Computed values

Ni4Zn [R-3m, #166] / DFT-r2SCAN / density of electronic states g(E) within roughly 0.4 eV on either side of the Fermi level: 1.002 states/eV per atom / spin polarization ratio near the Fermi energy: -63.98 % / maximum local spin moment: 0.797 Bohr magnetons
Mg2Sc3Pd3 [P63/mcm, #193], Lu_Sc, 1 in 12 / HISS / density of electronic states g(E) within roughly 0.4 eV on either side of the Fermi level: 0.584 states/eV per atom